Calculated properties

At the DFT-HSE06 level, the sulfur–gallium complex (S_C–Ga_Si) in 4H-silicon carbide (4H polytype, charge 0, spin 1/2, on the hexagonal site of C and the hexagonal site of Si, about C1 symmetry, nucleus: Si with 3 C at 1.84 Å and 1 S at 2.17 Å, 3.62 Å from the atom with the most spin) (remark: may not be the lowest state of this charge; the cell is far too small for this state; sensitive to the k-mesh; the isotropic part lacks core polarization) shows a Fermi-contact hyperfine coupling a for silicon-29 of -11.0 MHz and an axial spin-dipolar term b of the ²⁹Si A-tensor (A∥ = a_iso + 2b) of -7.91 MHz.

At the RPBE//r²SCAN+rVV10 level, the reaction F* + H* → HF(g) (recombinative desorption) at two top atoms that face each other across a trough (Si-F and Si-H) on Si(110) with H termination away from the reaction site (cell cross-section 1.25 nm² parallel to the surface) (remark: not checked against measurements) shows a ΔE_rxn (separated products) of 2.89 eV, a reaction energy to the adsorbed products, before desorption of 3.03 eV and a desorption energy of the gaseous product of -0.14 eV.